DFT results

Ir3Au in R-3m, +2% biaxial strain in the (0001) plane by GGA-PBEsol (remark: without LO-TO splitting) => ω_max(Γ) 204 cm-1
tetragonal Ag1 Au1 In2 S4 in I-4, no. 82 by r²SCAN (remark: without LO-TO splitting) => ω_max(Γ) 319 cm-1
A15 Nb3Rh by PET-MAD-S 1.6 (machine-learned potential) (remark: without LO-TO splitting) => ω_max(Γ) 290 cm-1
Mg2SSe in I-42d by GGA-PBEsol (remark: without LO-TO splitting) => ω_max(Γ) 331 cm-1